{"formula": "hexagonal Nb1 P4 Ta2 W1", "sg": "P-6m2", "xc": "HSE06", "calculated bandgap [eV]": 0.00}
{"formula": "trigonal In2 N3 Sc1", "sg": "P-3m1", "case": "-1.5% (0001) biaxial strain", "xc": "GGA-PBEsol", "remark": "without LO-TO splitting", "top zone-centre optical mode [1/cm]": 605}
{"formula": "trigonal Rh9 Ta2 Zr1", "sg": "P-3m1", "xc": "r²SCAN", "mean density of states in a window of roughly ±0.4 eV centred on EF [states/eV per atom]": 0.631, "largest normal-mode wavenumber at the simulation cell's Brillouin-zone center [1/cm]": 252.6, "E_mix (ref. TaRh3 and ZrRh3, both Pm-3m) [meV per atom]": -5.583}
{"formula": "hexagonal Al3 Zn1", "sg": "P-6m2", "xc": "HSE06", "Debye temperature derived from elastic moduli [K]": 287.0}
{"formula": "orthorhombic Ag5 Ir1", "sg": "Cmmm", "xc": "N12", "average volume per atom [A^3/atom]": 16.5}
{"formula": "In2SnGeS4", "sg": "P2/m", "xc": "HSE06", "average volume per atom [A^3/atom]": 22.2}
{"formula": "tetragonal Ga1 Ge1 Mn1", "sg": "P4/nmm", "xc": "PBEsol+DMFT", "largest paramagnetic-state d-shell local moment at long times [Bohr magnetons]": 2.407, "maximum instantaneous local moment of a d shell [Bohr magnetons]": 2.901}
{"formula": "tetragonal Be2 S1 Se1", "sg": "P-4m2", "case": "+1% (100) biaxial strain", "xc": "SCAN", "total energy per atom referenced to zero strain [meV per atom]": 1.685, "direction-averaged in-plane stress σip (positive for tension) [GPa]": 1.999}
{"formula": "tetragonal La1 Mg1 Rh1 Si2", "sg": "I-4m2", "xc": "WC", "calculated bandgap [eV]": 0.00}
{"formula": "tetragonal Al2 N3 Sc1", "sg": "I-4m2", "case": "+2% strain along [001], no Poisson relaxation", "xc": "r²SCAN", "avg. NN distance rNN [angstrom]": 1.955, "shortest center-to-vertex distance in the Al coordination polyhedron [angstrom]": 1.928, "longest Al bond length in the first coordination shell [angstrom]": 1.930}
{"formula": "Ga3AlN4", "sg": "R3m", "case": "+0.8% uniaxial strain along [11-20]", "xc": "HSE06", "average volume per atom [A^3/atom]": 11.2}
{"formula": "monoclinic Ba1 C2 N2 Se2", "sg": "C2/c", "xc": "GGA-PBEsol", "remark": "doubtful", "hole effective mass mh* harmonically averaged over directions [mₑ]": 2.347}
{"formula": "M'-LuTaO4", "sg": "P2/c", "case": "+2.4% biaxial strain in the (100) plane", "xc": "GGA-PBEsol", "total energy per atom referenced to zero strain [meV per atom]": 9.684, "direction-averaged in-plane stress σip (positive for tension) [GPa]": 4.686}
{"formula": "BaCaBi2O4I2", "sg": "Amm2", "case": "+3% biaxial strain in the (001) plane, other dimensions held", "xc": "r²SCAN", "avg. NN distance rNN [angstrom]": 2.581, "shortest center-to-vertex distance in the Bi coordination polyhedron [angstrom]": 2.228, "longest Bi bond length in the first coordination shell [angstrom]": 2.268}
{"formula": "GaAlN2", "sg": "Pmmn", "case": "+3% shear strain between [010] and [001]", "xc": "HSE06", "calculated bandgap [eV]": 3.49}
{"formula": "tetragonal Mg1 Pd3", "sg": "I4/mmm", "xc": "r²SCAN+SOC", "average volume per atom [A^3/atom]": 15.2}
{"formula": "orthorhombic Cu2 Y2 Zn1", "sg": "Immm", "case": "keeping the Y2Pt2Zn lattice", "xc": "HSE06", "mean density of states in a window of roughly ±0.2 eV centred on EF [states/eV per atom]": 0.569}
{"formula": "CuAlTe2", "sg": "I-42d", "case": "-1.5% biaxial strain in the (100) plane", "xc": "HSE06", "calculated bandgap [eV]": 2.27, "experiment": "unstrained CuAlTe2 (I-42d): band gap = 2.06 eV"}
{"formula": "orthorhombic Fe1 Ta5", "sg": "Cmmm", "xc": "GGA-PBEsol", "calculated bandgap [eV]": 0.00}
{"formula": "cubic Cr1 Fe1 Nb2", "sg": "Fm-3m", "xc": "GGA-PBEsol", "lowest q = 0 optical phonon frequency ν_opt (minus sign if imaginary) [1/cm]": 226.4}
{"formula": "tetragonal Hf1 Sn2 Ti1", "sg": "P4/mmm", "case": "keeping the HfTiAl2 lattice", "xc": "r²SCAN", "avg. NN distance rNN [angstrom]": 2.896, "average distance from the Sn site to its 12 nearest neighbors [angstrom]": 2.906}
{"formula": "rhombohedral Be2 Cd3 S1 Se4", "sg": "R3m", "xc": "HSE06", "average volume per atom [A^3/atom]": 23.3}
{"formula": "orthorhombic Mg3 S1 Te3 Zn1", "sg": "Pmm2", "xc": "GGA-PBEsol", "longitudinal acoustic velocity (polycrystalline average) [km/s]": 4.019, "transverse acoustic velocity vT in polycrystalline form [km/s]": 1.961, "Debye temperature derived from elastic moduli [K]": 213.4}
{"formula": "monoclinic Bi1 Nb1 O4", "sg": "P2/c", "xc": "AM05", "mean clamped-ion dielectric constant": 6.919, "n_avg (long-wavelength limit, mean over directions)": 2.630}